Na3ZnB5O10 (P21/c): theory against experiment

Density: calculated: r²SCAN 2.72 g/cm³ | expt.: 2.668 g/cm³ (calculated from X-ray cell, X-ray diffraction)